Simulation summary

Q: What does DFT (PBEsol) give for the band of the Si-O stretch of OH bonded to Si (mixed with the motion of the slab's own bonds; the higher in wavenumber of 2 such; 3 modes per cell) at the reacting site before the step O-Hf(C5H5)2Cl* + H2O → O-Hf(C5H5)2(OH)* + HCl (earlier: HfCp2Cl2 binds at O-H and loses Cl as HCl) on alpha-cristobalite SiO$_{2}$ (101) surface carrying 4.9 × 10¹⁴ single silanols/cm² (slab model with a cell area of 1.6 nm²)?
A: The mean length of the stretching bonds is 1.631 Å.